Co1 Fe1 Hf1 Ni1 [Pmm2, no. 25] by MACE-MPA-0 (machine-learned potential) -> Voigt–Reuss–Hill shear modulus 44.59 GPa, isotropic Young's modulus in the Voigt–Reuss–Hill (VRH) scheme 121.7 GPa, VRH Poisson's ratio 0.365
1T-GeSe2 [P-3m1], on the lattice of SnSe2 by vdW-DF-C09 -> Fermi velocity averaged over the Fermi surface 3.988 10⁵ m/s
Ge4 Ni3 Pt1 [Pmc21, no. 26], +3% uniaxial strain along [100] by LDA -> volume per atom 14 Å3/atom
TaNbSe5 [I4mm], at 2 GPa by PBEsol -> near-Fermi-level density of states (DOS, window half-width ≈ 0.2 eV) 0.495 states/eV per atom
Hf1 Mo2 O8 Ti1 [P2/m, no. 10], +1.5% uniaxial strain along [001] by r²SCAN+D3(BJ) -> near-Fermi-level density of states (DOS, window half-width ≈ 0.4 eV) 0.308 states/eV per atom, DOS spin polarization near EF 99.36 %, maximum atom-resolved spin moment 1.053 μ_B
Ga5Al3Sb3As5 [P3m1] by LDA -> density ρ 4.967 g/cm³, mean nearest-neighbour (NN) spacing 2.481 Å, lattice parameter a 4.090 Å, length of lattice vector c 26.99 Å, average of the 4 shortest interatomic distances from the Sb site 2.587 Å
Ga3AlO6 [Cm], at 8 GPa by PBE -> maximum first-shell Al–neighbour separation r_max 1.797 Å, relative volume change -4.471 %
Pb2ZrTiO6 [R3m] by PBEsol -> density ρ 8.097 g/cm³, mean nearest-neighbour (NN) spacing 2.057 Å, lattice parameter a 5.707 Å, length of lattice vector c 14.17 Å, d_min(Pb–any atom) 2.459 Å
Al4 Mg1 Mn2 Ni1 [Pmmm, no. 47] by PBE -> near-Fermi-level density of states (DOS, window half-width ≈ 0.2 eV) 0.476 states/eV per atom, DOS spin polarization near EF 1.58 %, maximum atom-resolved spin moment 2.547 μ_B
Ag1 Cu3 Ti4 [Amm2, no. 38], +1% biaxial strain in the (001) plane by EAM (force field) (remark: doubtful: it relaxed to a cell whose proportions differ from the given one's by over 8%) -> volume per atom 16 Å3/atom
Nb3 Pd4 Si4 W1 [Pm, no. 6] by vdW-DF (remark: doubtful: it includes the strain energy of another functional's geometry) -> formation energy -0.4 eV/atom
In1 N6 Sc5 [C2/m, no. 12], +1% biaxial strain in the (001) plane, other dimensions held by SevenNet-l3i5 (machine-learned potential) -> E(ε) − E(0) 3.243 meV atom⁻¹, mean in-plane stress (negative in compression) 4.287 GPa